Calculated properties

DFT-r2SCAN gives wurtzite zinc telluride [P6$_3$mc] a hole effective mass m$_h$* harmonically averaged over directions of 0.284 m0. In the lab, ZnTe (phase not stated) shows a hole mass of 0.6 m_e (weighted average). SevenNet-l3i5 (machine-learned potential) gives In2Ga3Sb5 [R3m] a lowest Γ-point phonon frequency excluding acoustic modes (imaginary reported as negative) of 23.44 cm^-1. DFT-PBE gives RuBC [P6$_3$mc] a cell volume per atom of 9 A^3/atom. PBE+D3(BJ) predicts that BiSb$_5$Te$_6$ [P3m1] (biaxially strained by +0.8% in the (0001) plane) has a perpendicular strain ε$_⊥$ along the (0001) normal of -0.859 %.